Simulation summary

Al2RhTi (space group P-6m2) was studied in LDA, where its density of states within about 0.2 eV of the Fermi level equals 0.809 states/eV per atom, its mean Fermi velocity equals 3.351 10⁵ m/s, its shear modulus (Hill average) equals 75.97 GPa, its Young's modulus (Hill average) equals 194.1 GPa, its elastic constant C11 equals 210.9 GPa and its elastic constant C12 equals 86.40 GPa.
Within rVV10, In3La3Rh2 (space group P-62m) (at the lattice parameters of Sc3Rh2In3) is found to have a density of states within about 0.2 eV of the Fermi level of 0.730 states/eV per atom.
Within HSEsol, Ta2WTi (space group F-43m) is found to have a density of states within about 0.2 eV of the Fermi level of 1.095 states/eV per atom and a mean Fermi velocity of 6.027 10⁵ m/s.
Pd (space group R-3m) was studied in SG4, where its density of states within about 0.2 eV of the Fermi level equals 2.248 states/eV per atom, its mean Fermi velocity equals 2.352 10⁵ m/s, its Drude plasma energy (mean over directions) equals 6.050 eV, its Drude plasma energy (in the basal plane) equals 6.564 eV, its Drude plasma energy (along c) equals 4.860 eV and its resistivity times mean free path, ρλ (mean over directions) equals 4.634 10⁻¹⁶ Ω m². In the lab, Pd (Fm-3m) shows a plasma energy of 6.5 eV (crystalline, Drude fit) and a plasma energy of 5.5 eV.